{"formula": "OBO(a) → BO(a) + O(a) on the Ru(0001) facet", "xc": "rev-vdW-DF2", "remark": "this method missed its lab check", "energy barrier for the surface reaction from the adsorbed initial state [eV]": 1.03}
{"formula": "the reaction Mo(PhEt)* → Mo(cyclo[C(CHCH3)CHCHCHCHCH])* + H* on Mo(110)", "case": "PhEt: ethylbenzene", "xc": "RPBE//rev-vdW-DF2", "energy barrier for the surface reaction from the adsorbed initial state [eV]": 0.72}